Computed values

compound	symmetry	system	method	remark	result	experiment
WS2	-	sheet, +1.5% biaxial strain in its plane	DFT-LDA	-	lowest optical phonon at the zone centre (negative if imaginary) 296.1 cm⁻¹	-
InAl3N4	P3m1	at 5 GPa	DFT (PBEsol)	-	change in volume -2.602 %	-
Cd3SnSe3Te	#99	-	DFT-LDA	-	formation energy -0.38 eV per atom	-
AuInTe	#194	-	DFT (PBEsol)	-	volume 26.3 Å³ per atom	-
Fe4AsPCl2	#99	non-spin-polarized	DFT-LDA	-	density of states within about 0.4 eV of the Fermi level 0.794 states/eV per atom	-
Mo3ReS8	P-6m2	at 1.5 GPa	PBE+D3(BJ)	-	change in volume -2.672 %	-
NbVO4	#14	non-spin-polarized	DFT (PBE)	-	lattice constant a 5.568 Å; lattice constant b 4.778 Å; lattice constant c 5.573 Å; density 5.242 g/cm³; mean distance to the nearest neighbour 1.974 Å	-
Fe2LaP2	#139	ε_biax = -0.8% in the (001) plane	DFT (r2SCAN)	-	density of states within about 0.2 eV of the Fermi level 0.717 states/eV per atom	-
Ge2Si	Fm-3m	-	PET-OMat-S (machine-learned potential)	-	formation energy 0.37 eV per atom	-
Sr2FeGaF9	P21	-	DFT (r2SCAN)	-	magnetic moment 0.31 μB per atom	-
T1-phase sodium metaniobate	-	ε_biax = -3% in the (001) plane	DFT (PBEsol)	-	computed band gap 1.76 eV	unstrained NaNbO3 (Pbcm): band gap 3.4 eV (approximate typical value)
In4PN3	P-43m	-	PBE+D3(BJ)	doubtful	Vickers hardness (empirical estimate) 5.857 GPa; longitudinal speed of sound in a polycrystal 5.057 km/s; transverse speed of sound in a polycrystal 2.526 km/s; elastic Debye temperature 320.9 K	-
MnNa2Cl4	#55	+1.5% [001] uniaxial strain	DFT (PBE)	doubtful	electron effective mass 2.98 electron masses	-
Mo3ZrSi2Ge2	#25	under an applied pressure of 12 GPa	DFT (PBEsol)	-	density of states within about 0.2 eV of the Fermi level 0.484 states/eV per atom	-
Ag2Cu3PdSn2	Pm	-	DFT-LDA	-	mean distance from the Pd site to its 12 nearest neighbours 2.766 Å	-
indium monophosphide	-	-	r2SCAN+rVV10	-	bulk modulus 69 GPa	bulk modulus 71 GPa (cubic)
MoW	#65	+0.8% [001] uniaxial strain	PET-OMat-S (machine-learned potential)	-	lowest optical phonon at the zone centre (negative if imaginary) 134.4 cm⁻¹	-
Ta3WSeTe7	#6	-	optB88-vdW	-	density of states within about 0.4 eV of the Fermi level 0.601 states/eV per atom	-
AlLuYN3	#44	under an applied pressure of 4 GPa	DFT (PBE)	-	electron effective mass 0.26 electron masses	-
MoPdGe	P4/nmm	on the lattice of IrPdGe	DFT-LDA	-	computed band gap 0.00 eV	-
SnSiO4	#3	-4.5% strain along the [010] axis, no transverse cell relaxation	DFT (PBE)	-	electron effective mass 0.44 electron masses	-
NiAs-type molybdenum mononitride	-	+1% [0001] uniaxial strain	DFT (r2SCAN)	-	density of states within about 0.2 eV of the Fermi level 0.822 states/eV per atom; mean Fermi velocity 3.520 10⁵ m/s	-
NiCo7Ta4	#12	-	EAM (force field)	-	lowest optical phonon at the zone centre (negative if imaginary) 62.76 cm⁻¹	-
Al2LuLaO6	#123	under an applied pressure of 7.5 GPa	DFT (r2SCAN)	-	lattice constant a 3.683 Å; lattice constant c 7.361 Å; density 7.712 g/cm³; mean distance to the nearest neighbour 1.980 Å; shortest distance from Lu to its first shell of neighbours 2.557 Å; longest distance from Lu to its first shell of neighbours 2.605 Å	-